Simulation summary

Calculations on the gas-phase dissociative ionization e⁻ + Mg(NH2)(OiPr) → Mg(NH2)⁺ + OiPr + 2 e⁻ with r²SCAN-D4//ωB97X-D3(BJ) (remark: not checked against measurements) yield a thermochemical onset at 0 K of 11.08 eV.
With RPBE ΔSCF on r²SCAN+rVV10 geometries, we obtain for a C atom (bonded to 3 H and Si; one of 3 alike) of intact adsorbed SiMe3(OMe) on clean (110) surface of NiAl (adsorption density 1.08 nm⁻²) (remark: its lab check passed, but had no case like this; the hole is probably overscreened in this small cell) a C 1s core-level binding energy relative to EF (calibrated against one experimental peak) of 284.80 eV.
Calculations on inward transport of nitrogen atoms at the (110)-oriented molybdenum surface (initial state: most stable surface site, final state: most stable subsurface site down to 2.15 Å, moving atom: the most weakly adsorbed of 3 N per cell (5.3 nm⁻²), others remain adsorbed) with BEEF-vdW + harmonic transition-state theory on rescaled rev-vdW-DF2 geometries and vibrations (remark: not checked against measurements) yield a log₁₀(k/s⁻¹) at 200 °C of -11.2, a log₁₀(k/s⁻¹) at 300 °C of -7.0 and a log₁₀(k/s⁻¹) at 400 °C of -4.0.
Calculations on the transition state of the gas-phase ligand exchange Pt(MeCp)(CH3)3 + AlH(CH3)2 → PtH(MeCp)(CH3)2 + Al(CH3)3 (singlet path, step 2 of 2) with ωB97X-D3(BJ) yield a Pt–C separation for the bond that undergoes scission in the reaction of 2.86 Å, a platinum-carbon bond order from Mayer analysis for the bond that the reaction breaks of 0.14, an Al–H separation for the bond that undergoes scission in the reaction of 2.01 Å, an aluminum-hydrogen bond order from Mayer analysis for the bond that the reaction breaks of 0.17, a platinum–hydrogen distance for the bond that the reaction forms of 1.56 Å and a MBO(Pt–H) for the bond formed during the reaction of 0.68.
Calculations on the reaction O-Hf(NEtMe)3* + H2Se → O-Hf(NEtMe)2(SeH)* + HNEtMe (co-reactant's ligand exchange; following O-H* + Hf(NEtMe)4 → O-Hf(NEtMe)3* + HNEtMe; the grafted Hf is bonded to one O and one OH of the surface) on α-cristobalite SiO2(101) with 4.9 single Si-OH groups per nm² (1.63 nm² surface cell) with HSE06-D3(BJ)//r²SCAN+rVV10 (remark: r2SCAN+rVV10 missed its lab check on barriers; a lower path may exist; includes a rearrangement after desorption) yield an effective energy barrier including the desorption step (largest climb from any state to any later state) of 0.65 eV.
Calculations on an O vacancy near the interface of orthorhombic Hf0.5Zr0.5O2(100) on amorphous SiO2 (1.8 Å into the orthorhombic Hf0.5Zr0.5O2 from interface 1, total charge +1, reaction: H in the O vacancy → the vacancy + H on a nearby anion) with HISS (remark: one path at one site in one model; not checked against measurements) yield a forward reaction barrier of 3.24 eV, an energy of the transition state relative to the final state of 0.41 eV and an energy of reaction (final minus initial state) of 2.84 eV.
With HSE06 on r²SCAN+rVV10 geometries, we obtain for tetragonal (P42/nmc) Hf0.5Zr0.5O2 (clamped to the polar phase's (001) plane at -2% biaxial strain, in its own lowest orientation, one quasi-random Hf16Zr16O64 cell) (remark: not checked against measurements) a top of the occupied states relative to that of the polar orthorhombic Pca2_1 film, anion-aligned of -0.12 eV and a CBO with respect to the polar Pca21 film, aligned at the anions of 0.00 eV.
Calculations on N substituting for one Al atom in the first atomic layer of Al-terminated γ-TiAl(110) (orientation in four-atom-cell notation, N does not stay on the site upon relaxation) with r²SCAN+rVV10 on rescaled rev-vdW-DF2 geometries (remark: the same calculation in rev-vdW-DF2 missed its lab check on pure metals; the slab may have a lower magnetic state) yield an E_form(N_Al) with respect to NH3(g) − 3/2 H2(g) and solid Al of 0.55 eV and an energy of segregation from the corresponding site 5.5 Å deep to this site (negative if favorable) of -0.42 eV.
Calculations on NbRuB [Pmma] (r2SCAN structure, axes b < c < a) with r²SCAN + Boltzmann transport with a constant mean free path (remark: this method missed its lab check; a component's sign depends on the scattering that is assumed; so anisotropic that a polycrystal's value can lie far from the mean) yield an ordinary low-field Hall coefficient RH for B ∥ a at 295 K (negative for electrons) of -0.344 ×10⁻¹⁰ m³/C, an ordinary low-field Hall coefficient RH for B ∥ b at 295 K (negative for electrons) of -10.7 ×10⁻¹⁰ m³/C, a low-field ordinary Hall coeff. (295 K, B ∥ c, n-type negative) of -3.17 ×10⁻¹⁰ m³/C and a direction-averaged ordinary low-field Hall coefficient RH at 295 K (negative for electrons) of -4.74 ×10⁻¹⁰ m³/C.
With r2SCAN meta-GGA, we obtain for an O atom (neighbours In at 2.08 Å (which has 5 O), In at 2.14 Å (6 O), In at 2.18 Å (6 O), In at 2.41 Å (6 O)) in a-In2O3 (defect-free, melt-quenched sample 1) (remark: not checked against measurements; a learned potential made the glass) an O 1s binding energy shift without final-state effects, relative to the O average in the defect-free film of 0.79 eV.
Calculations on the wet-etch step in which aqueous HF2⁻ breaks the Si-O bond of the SiO2 cluster model Si(OH)F2-OSiH3 (associative pathway, 4 additional explicit waters, etchant concentration 1 mol/L) with ωB97M-V/C-PCM//B3LYP-D4 (remark: this method missed its lab check) yield a G_rel of the reactant complex (RC) at 25 °C, with the infinitely separated reactants set to zero of 19.1 kJ mol⁻¹, a ΔG_TS1 vs. isolated reactants (Si–F bond making plus 2 H transfers, T = 25 °C) of 31.1 kJ mol⁻¹, a Gibbs free energy of the first intermediate (adduct) relative to the separated reactants at 25 °C of -8.3 kJ mol⁻¹, a ΔG_TS2 (Si-F bond forming + H transfer, T = 25 °C, relative to the free reactants) of 22.0 kJ mol⁻¹, a G_rel of intermediate 2 (adduct, 25 °C, reference: reactants at infinite separation) of 11.1 kJ mol⁻¹ and a Gibbs energy of the third reaction intermediate (adduct) minus the summed Gibbs energies of the individual reactants at 25 °C of -3.4 kJ mol⁻¹.
With r2SCAN meta-GGA, we obtain for an In atom (neighbours O at 2.07, 2.07, 2.08 and 2.10 Å; nearest metal Zn at 3.09 Å; 2.3 Å from the defect) at an O vacancy holding one H (charge 0; as H on metal; the missing O was bonded to 3 In and 1 Ga; nearest metals In at 1.9 Å, Zn at 2.1 Å, In at 2.3 Å, Ga at 3.0 Å and Ga at 3.5 Å) in a-InGaZnO4 at a low density of 5.53 g/cm³ (remark: not checked against measurements; a learned potential made the glass; this method's Ga and In couplings were 30 to 70% too small in two measured radicals; the isotropic part lacks core polarization; this form is never the stable one in HSE06) a ¹¹⁵In isotropic hyperfine coupling constant of 489 MHz, a ¹¹⁵In A-tensor principal value (smallest by absolute value) of 481 MHz, a ¹¹⁵In hyperfine interaction along the principal axis of second-strongest coupling of 482 MHz and a strongest principal hyperfine coupling to the indium-115 nucleus of 504 MHz.
With r2SCAN meta-GGA, we obtain for magnesium substituting for zinc together with added hydrogen near the amorphous Al2O3/amorphous InGaZn4O7 interface (in the amorphous InGaZn4O7, 2.4 Å away from interface 1) (remark: one site in one model; not checked against measurements) a ΔE_pass relative to H2 molecules, EF at mid-gap of a-InGaZn4O7 (negative = exothermic) of -1.35 eV.
Calculations on zinc and niobium co-doped GaN, rocksalt phase, at 8.33% and 4.17% of the cation sites, respectively (fully relaxed, single Ga42Zn4Nb2N48 SQS) with r²SCAN+rVV10 yield an average QTAIM atomic charge of Ga of 1.75 e, an average QTAIM atomic charge of Nb of 2.50 e, an average QTAIM atomic charge of Zn of 1.22 e and an average QTAIM atomic charge of N of -1.74 e.
Calculations on the reaction WCp2* + O* → W(cyclo[CCHCHCHCH])(Cp)* + OH* on W(110) with rev-vdW-DF2 yield a C-H bond length in the transition state (breaking bond) of 1.58 Å, a forming H-O bond distance at the TS of 1.16 Å, a magnitude of the TS imaginary frequency with the slab atoms held fixed of 1060 cm^-1, a q_Bader(ads) at the TS of -2.09 e and a ZPVE correction to the forward barrier height of -0.10 eV.
Calculations on the gas-phase dissociation NHEt → CH2=NH + CH3 (parent molecule: ethylaminyl radical) with CCSD(T)//ωB97X-D3(BJ) (remark: not checked against measurements) yield a BDE(0 K) of 0.82 eV.
With ωB97M-V//ωB97X-D3(BJ), we obtain for gaseous AlF2Cl (name: chlorodifluoroaluminium) an energy change of the cation on relaxation from the neutral geometry of -0.61 eV and an E(anion//anion) − E(anion//neutral) of -0.86 eV.
With transition-state theory on r²SCAN+rVV10, we obtain for the reaction Si-O + H2O → Si-OH + H-O of one molecule with one Si-O bond in Hf2Si2O5N2 (amorphous) (single representative site, bond length 1.59 Å, bond angle 129° at the leaving O, nearest neighbors 4 O for the attacked Si and 1 Si and 1 Hf for the leaving O) (remark: not checked against measurements; a learned potential made the glass; other bonds change too; may be several orders of magnitude too high; the search is unsure in glasses with a metal; the attacked bond doesn't fully break; no tunnelling or back reaction) a common logarithm of the rate per bond in s⁻¹ at sorption equilibrium with 1 bar of gas at 25 °C of -28.8.
Calculations on crystalline HgBr2 (molecular crystal, space group Cmc21, 2 formula units per primitive cell) with PBE0-D4//rev-vdW-DF2 (remark: the same calculation in rev-vdW-DF2 missed its lab check on differences between like compounds) yield a static energy of sublimation ΔE_sub, phonons and molecular vibrations excluded of 87.4 kJ mol⁻¹, a ΔH_sub(298 K) of 83.8 kJ mol⁻¹ and a D4 dispersion correction to the static sublimation energy of 66.7 kJ mol⁻¹.
Calculations on an O vacancy in amorphous In-Ga oxide (In:Ga = 1:2) with HSE06 hybrid DFT (remark: a learned potential made the glass; probably too shallow; leaves out levels buried in the valence band; some of its traps are shallow in r2SCAN, and may ionise in a larger cell) yield a standard deviation over sites of the occupied Kohn-Sham defect level, charge 0 of 0.46 eV.
With scalar-relativistic r²SCAN, we obtain for the isolated neutral Ni–Rb diatomic system (lowest-lying state found, taken as positive with the positive pole at Rb) an electric dipole moment at an internuclear distance of 0.25 Å of 6.50 D, an electric dipole moment at an internuclear distance of 0.3 Å of 3.04 D, an electric dipole moment at an internuclear distance of 0.35 Å of 3.16 D, an electric dipole moment at an internuclear distance of 0.4 Å of 3.01 D, an electric dipole moment at an internuclear distance of 0.45 Å of 3.58 D and an electric dipole moment at an internuclear distance of 0.5 Å of 1.59 D.
With optB88-vdW//rev-vdW-DF2, we obtain for the reaction CH3O* → HCHO* + H* on Si-terminated NbSi2(10-12) (remark: not checked against measurements; the surface itself rearranges) a reaction energy relative to isolated adsorbed species, without coadsorbate interactions of 0.23 eV.
Calculations on a N adatom on Pt(111) with r²SCAN+rVV10 (remark: the program warned about an electronic state) yield a nearest-neighbour distance to Pt at the preferred adsorption site of 1.93 Å, an adsorption height at the most stable site, measured from the clean surface's topmost atom of 1.03 Å, a Bader charge q in the most favorable site of -0.64 e, an absolute value of the Hirshfeld-projected spin moment on the adatom, most stable site of 0.00 Bohr magnetons and an energy in the hcp hollow less that in the fcc hollow of 0.249 eV.
Calculations on Ce-substituted Pca2₁ HfO2, 6.25% of cation sites (-1% biaxial strain relative to the polar phase's (111) plane, lowest-energy orientation for this phase, one Hf30Ce2O64 SQS cell) with r2SCAN meta-GGA (remark: not checked against measurements) yield a computed electronic band gap (counting any defect levels) of 2.38 eV.
With PBEsol on r²SCAN+rVV10 geometries, we obtain for a free-standing (-111) film of 5 cation layers cut from monoclinic (P21/c) HfO2 (at -3% biaxial strain, bare) (remark: not checked against measurements) a surface energy σ (mean of both faces, relative to the equally strained crystal) of 1.06 J m⁻², an energy above the unstrained bulk P21/c phase of 363.0 meV per cation, an energy of the equally strained parent crystal relative to the unstrained bulk monoclinic (P21/c) phase of 92.0 meV per cation and an absolute electrostatic potential energy difference between the vacuum regions on either side of the slab of 0.00 eV.
Calculations on N2* dissociation to 2 N* on Cu(111) with rev-vdW-DF2 (remark: not checked against measurements) yield a reaction energy relative to isolated adsorbed species, without coadsorbate interactions of 2.64 eV.
With HSE06 hybrid DFT, we obtain for Cu_Ti in anatase titanium dioxide (charge +2, spin 5/2, about Cs symmetry, nucleus: Cu with 6 O at 1.93 to 2.01 Å, part of the defect and with the most spin) (remark: transition-metal guests' couplings missed their lab check; a lower, rearranged state exists; the orbital term is left out, and may be large) an anisotropic part (A∥ − A_iso)/2 of the ⁶³Cu hyperfine interaction of -2.53 MHz.
With DFT (PBEsol), we obtain for Pt 2-atom cluster on the bare (001) face of tetragonal W2N (β-Mo2N-type) (lowest-energy geometry found, no chemical reaction with the support) (remark: the same calculation in r2SCAN+rVV10 missed its lab check; rests on an intact structure that is metastable against reacting with the surface; the program warned about an electronic state; the surface is metastable, as it has a lower form) an energy released per atom on forming the adsorbed cluster from free gas-phase atoms (positive if exothermic) of 6.18 eV.
With transition-state theory on optB88-vdW//r²SCAN+rVV10, we obtain for the reaction [C2H5O]* + Mo(NtBu)2(NMe2)2 → NMe2* + [C2H5O]Mo(NtBu)2(NMe2) (Mo(NtBu)2(NMe2)2 = bis(tert-butylimido)bis(dimethylamido)molybdenum) at a full inhibitor layer of ethanol (bound by EtOH + OH* → C2H5O* + H2O; 5.4 per nm²) on amorphous Al2O3 film surface with an areal OH density of 7.2/nm² (A = 1.11 nm², P = 10 Pa) (remark: not checked against measurements; from a constrained structure, not a true saddle; one patch of a glass that a learned potential made; the constraint may raise the top; the products lie above the transition state; the slab has a lower form; with estimated vibrations) a lg of the reactive collision probability at the surface at 250 °C of -17.4.
Calculations on a shorted capacitor of tetragonal (P4mm) PbTiO3 (001) between RuO2-ended SrRuO3(001) electrodes (21 cation planes thick, ending in PbO, cubic perovskite SrRuO3 strained to fit the film, abrupt single-domain model) with RPBE on r²SCAN+rVV10 geometries (remark: not checked against measurements; carriers spilled into the film in r2SCAN+rVV10, so barriers and fields reflect a pinned band edge, not the interface) yield an out-of-plane E-field in the film (negative if depolarizing) of -3.1 MV/cm.
With HSE06 on r²SCAN geometries, we obtain for hexagonal SiC (4H, P6₃mc) with 3.0×10²¹ Ga atoms/cm³ occupying 6.25% of the C positions (neutral dopants periodically arranged on hexagonal sites (4 Si neighbors, symmetry 3m), undoped lattice constants from r2SCAN, SOC omitted) (remark: not checked against measurements; another form is close in energy, and other methods may prefer it; the valence band edge is ill-defined) a computed mean energy of the second-lowest majority-spin impurity band in the gap (above the valence band edge) of 1.60 eV, a computed bottom of the second-lowest majority-spin impurity band in the gap (above the valence band edge) of 0.54 eV, a computed top of the second-lowest majority-spin impurity band in the gap (above the valence band edge) of 2.38 eV, a filling of the second-lowest majority-spin impurity band in the gap of 94 %, a share on Ga of the second-lowest majority-spin impurity band in the gap of 36 % and a fraction of the second-lowest majority-spin in-gap impurity band localized on the neighbors of Ga of 30 %.
Calculations on Si nitride Si-N bond cleavage by F⁻ (Si(OH)3-NHSiH3 cluster, water as solvent) (1 further explicit water, etchant at 1 mol/L, associative path) with r²SCAN-D4/SMD//B3LYP-D4 (remark: this method missed its lab check; with so few waters the separated reactants lie too high, so the etchant seems too reactive) yield a G_rel of the reactant complex (RC) at 25 °C, with the infinitely separated reactants set to zero of -22.9 kJ mol⁻¹, a free energy of the Si–F bond-forming transition state TS1 relative to the isolated reactants at 25 °C of -0.8 kJ mol⁻¹, a Gibbs free energy of the first intermediate (adduct) relative to the separated reactants at 25 °C of -16.3 kJ mol⁻¹, a G_rel of intermediate 2 (adduct, 25 °C, reference: reactants at infinite separation) of 23.5 kJ mol⁻¹ and a Gibbs free energy of the product complex relative to the separated reactants at 25 °C of -36.8 kJ mol⁻¹.